With r2SCAN+rVV10, we obtain for Si(111):OH (1 ML OH on the top Si atoms) after substitution of 2.6 OH nm⁻² by F (1.15 nm² surface cell) a mean Bader charge before the modification (surface Si bonded to 1 F of the added atoms) of 0.87 e, a mean Bader charge after the modification (surface Si bonded to 1 F of the added atoms) of 0.79 e, a mean length of the intact back bonds to Si before the modification (surface Si bonded to 1 F of the added atoms) of 2.351 Å and a mean length of the intact back bonds to Si after the modification (surface Si bonded to 1 F of the added atoms) of 2.346 Å.